Formula	Space group	Case	Method	Remark	Formation energy [eV]
In₂BPAs₂	Imm2	neutral P self-interstitial, supercell size: 30 atoms, reference: pure elements	DFT-LDA	doubtful: it includes the strain energy of another functional's geometry	-1.43